DFT results

Task: estimate the PBE result for body-centered cubic Nb.
Answer: density of states within about 0.4 eV of the Fermi level 1.405 states/eV per atom

Task: estimate the LDA result for a two-dimensional crystal of PtS2 (two monolayers in the same orientation, sulfur above platinum).
Answer: calculated band gap 1.07 eV

Task: estimate the PBE+D3(BJ) result for a two-dimensional crystal of PtSe2 (parallel-stacked bilayer with Se directly above non-interfacial Se).
Answer: lattice constant a 3.734 Å, mean distance to the nearest neighbour 2.518 Å, height between the outermost atoms 7.607 Å and spacing of the two layers' centres 4.985 Å

Task: estimate the PBE result for orthorhombic CoFeNi2PdPt3 (#25) ((2,2) superlattice).
Answer: mean distance from Co to its 12 nearest neighbours 2.673 Å